First-principles data

PBE+D3(BJ) predicts that Al3PAs2 in P3m1 (+1% biaxial strain in the (0001) plane) has an energy difference ΔE with respect to the unstrained lattice of 2.331 meV atom⁻¹ and a mean biaxial stress (tension positive) of 1.670 GPa.